First-principles data

Formula & Symmetry & System & Functional & Remark & Substitution energy E$_{sub}$ [eV] \\
\hline
trigonal Co$_{2}$AlSi$_{2}$ & P$\bar{3}$m1 & thallium substituting for aluminum (Tl$_{Al}$), substitution level 1/6 & LDA & doubtful: it includes the strain energy of another functional's geometry & 3.62 \\
MgCd3S4 & P-4m2 & Se substituting for S (next to 2 Cd and 2 Mg), 1 in 16 & MS0 & doubtful: it includes the strain energy of another functional's geometry & 0.29 \\
trigonal TiPdGe & P31m & silicon substituting for palladium (Si$_{Pd}$), substitution level 1/9 & PET-OMat-S (machine-learned potential) & - & 1.43 \\
YRu4P12 & Im-3 & Sb substituting for P, 1 in 24 & PBEsol & - & 1.38 \\
trigonal Mg$_{2}$CdZnO$_{4}$ & P3m1 & nitrogen substituting for oxygen (N$_{O}$) (next to 1 Cd and 3 Zn), substitution level 1/16 & PBEsol & - & 4.30 \\
monoclinic Ba$_{2}$Ti$_{6}$O$_{13}$ & C2/m & lanthanum substituting for titanium (La$_{Ti}$) (site 3 of 3), substitution level 1/12 & HSE06 & - & 0.26 \\
tetragonal MgIn$_{2}$Se$_{4}$ & I$\bar{4}$ & tellurium substituting for selenium (Te$_{Se}$), substitution level 1/20 & r²SCAN & - & 0.58 \\
triclinic Ta$_{5}$Cu$_{4}$Ge$_{4}$ & P$\bar{1}$ & niobium substituting for tantalum (Nb$_{Ta}$) (11-fold site), substitution level 1/10 & HSE06 & doubtful: it includes the strain energy of another functional's geometry & -0.31 \\
wolframite-type ScNbO4 & P2/c & Y substituting for Sc, 1 in 4 & PET-OMat-S (machine-learned potential) & - & -0.29 \\
Heusler NbCo$_{2}$Al & Fm$\bar{3}$m & magnesium substituting for cobalt (Mg$_{Co}$), substitution level 1/16 & SevenNet-0 (machine-learned potential) & - & 1.28 \\
ScHf2ZrN4 & P2/m & O substituting for N (next to 3 Hf, 1 Sc and 2 Zr), 1 in 16 & HSE06 & - & -1.22 \\
trigonal Hf$_{3}$Ta$_{2}$NbC$_{6}$ & P$\bar{3}$m1 & lead substituting for hafnium (Pb$_{Hf}$) (site 2 of 2), substitution level 1/9 & r²SCAN & - & 8.53 \\
monoclinic RbTl$_{2}$InBr$_{4}$ & P2/m & mercury substituting for thallium (Hg$_{Tl}$) (site 1 of 2), substitution level 1/8 & SevenNet-0 (machine-learned potential) & - & 1.18 \\
tetragonal Hf$_{3}$Si$_{2}$ & P4/mbm & gallium substituting for silicon (Ga$_{Si}$), substitution level 1/12 & r²SCAN & - & 0.75 \\
tetragonal Ag$_{3}$PSe$_{4}$ & I$\bar{4}$2m & zinc substituting for silver (Zn$_{Ag}$) (site 1 of 2), substitution level 1/12 & PBEsol & - & -0.24 \\
B-Ta$_{2}$O$_{5}$ & - & zinc substituting for tantalum (Zn$_{Ta}$), substitution level 1/12 & r2SCAN+D3(BJ) & - & 11.73 \\
tetragonal Ta$_{2}$Si & I4/mcm & vanadium substituting for silicon, substitution level 1/8 & LDA & doubtful: it includes the strain energy of another functional's geometry & 2.38 \\
trigonal RaCd$_{2}$Sb$_{2}$ & P$\bar{3}$m1 & silver substituting for cadmium (Ag$_{Cd}$), substitution level 1/12 & r2SCAN+SOC & doubtful: it includes the strain energy of another functional's geometry & 0.76 \\
Ti3AlN2 & P63/mmc & Mo substituting for Ti (6-fold site), 1 in 24 & HSE06 & - & 3.23 \\
triclinic Ga$_{6}$Al$_{2}$N$_{3}$As$_{5}$ & P1 & phosphorus substituting for nitrogen (P$_{N}$) (site 2 of 3), substitution level 1/6 & BLYP+D3 & doubtful: it includes the strain energy of another functional's geometry & 0.08 \\
monoclinic Y$_{5}$ScSb$_{6}$ & C2/m & tellurium substituting for antimony (Te$_{Sb}$) (site 2 of 2), substitution level 1/18 & BEEF-vdW & doubtful: it includes the strain energy of another functional's geometry & -0.72 \\
monoclinic PbSnSSe & Cm & arsenic substituting for sulfur (As$_{S}$) (site 1 of 2), substitution level 1/9 & r2SCAN+rVV10 & doubtful & 1.14 \\
α-Ti$_{3}$C$_{2}$Si & - & zinc substituting for titanium (Zn$_{Ti}$) (6-fold site), substitution level 1/24 & HSE06 & - & 5.44 \\
Hf3NbAl8 & Cm & Ga substituting for Al (site 2 of 4), 1 in 24 & PBEsol & - & -0.06 \\
tetragonal Y$_{2}$PdIn$_{8}$ & P4/mmm & gallium substituting for indium (Ga$_{In}$) (site 1 of 3), substitution level 1/24 & SG4 & doubtful: it includes the strain energy of another functional's geometry & -0.02 \\
rhombohedral V$_{2}$CS & R$\bar{3}$m & phosphorus substituting for sulfur (P$_{S}$), substitution level 1/7 & LDA & doubtful: it includes the strain energy of another functional's geometry & 0.88 \\
trigonal IrGe$_{4}$ & P3$_{1}$21 & iron substituting for iridium (Fe$_{Ir}$), substitution level 1/6 & r²SCAN & - & 1.68 \\
Ni2SiO4 & Fd-3m & Cd substituting for Ni, 1 in 8 & HSE06 & - & 1.77 \\
LaPtAs & P63/mmc & Al substituting for As, 1 in 12 & r²SCAN & - & 1.29 \\
Mg2TiIr5B2 & P4/mbm & Zr substituting for Ti, 1 in 4 & BEEF-vdW & doubtful: it includes the strain energy of another functional's geometry & 0.73 \\
triclinic Y$_{8}$ZnAl$_{2}$ & P$\bar{1}$ & strontium substituting for yttrium (Sr$_{Y}$) (next to 2 Al, 10 Y and 1 Zn), substitution level 1/24 & BLYP & doubtful: it includes the strain energy of another functional's geometry & 0.38 \\
fergusonite YNbO4 & C2/c & Ga substituting for Nb, 1 in 4 & MACE-MPA-0 (machine-learned potential) & - & 6.82 \\